Simulation summary

When the (100) Sc2Ni6Ge surface [C2/m] (without spin polarization) is calculated with r2SCAN, the surface energy is 2.0 J/m². We ran r2SCAN on PbGeS2 [P21/c] and found that its net moment is 0.0 μB per atom. When K4MgCl6 [R-3c] is calculated with TDDFT on the F centre (PBE0, in an embedded cluster), the mean energy of the F centre's absorption band by TDDFT is 2.78 eV, the photon energy of the lowest part of the F centre's band by TDDFT is 2.56 eV and the splitting of the F centre's band by TDDFT is 0.45 eV. When CaPdSn [Pnma] is calculated with r2SCAN, the bulk modulus is 73 GPa. We ran r2SCAN on the (111) L12 Fe3Ga surface (remark: on (111), next to Fe) and found that its energy of N2's fragments side by side in r2SCAN is -0.61 eV. When the (11-24) surface of ZrTiAl [P63/mmc] is calculated with r2SCAN, the work function is 3.9 eV. We ran HSE06 on Li3BaMnN3 [R-3] and found that its calculated band gap is 2.2 eV. When Ba7FeTi20O36 [Cm] is calculated with r2SCAN+U, the density is 5.31 g/cm³ and the energy above competing phases is 110 meV/atom. We ran HSE06+D3 on MoTe7S16 [R-3m] and found that its energy of formation is 0.1 eV per atom. When the (001) surface of Bi3Te2Se2 [C2/m] is calculated with r2SCAN+rVV10, the surface energy is 0.3 J/m². We ran r2SCAN+rVV10 on the (01-1) surface of ScPS4 [P-1] and found that its surface energy is 0.2 J/m². When the (10-11) AlB2-type ThAl2 surface is calculated with LDA, the work function is 4.2 eV. We ran r2SCAN+rVV10 on Zn(i) in Mg4Te3S [Pmm2] and found that its binding energy of one added Zn atom is -1.76 eV, its voltage for one added Zn atom is -0.88 V, its volume that one added Zn atom takes up is 13.3 Å³ and its change of the cell's net moment with one Zn atom added is 0.00 μB. We ran r2SCAN+rVV10 on LiSrIn4 [Immm] and found that its density is 5.74 g/cm³, its energy above competing phases is 27 meV/atom, its cohesive energy is 2.78 eV/atom and its states at Fermi level is 0.24 per eV per atom. When PbCu2SiS4 [P3221] is calculated with r2SCAN, the density-of-states mass of the electrons is 3.24 mₑ, the density-of-states mass of the holes is 1.26 mₑ, the electrons' least distance to the next band, among the states near their edge is 0.00 eV, the electron mass in the lightest direction is 0.58 mₑ, the electron mass in the heaviest direction is 1.47 mₑ and the distance from the electrons' edge to the other spin's is 0.00 eV. When CaTiGeO5 [C2/c] is calculated with HSE06, the calculated least direct gap is 4.60 eV, the density is 4.12 g/cm³ and the energy above competing phases is -21 meV/atom.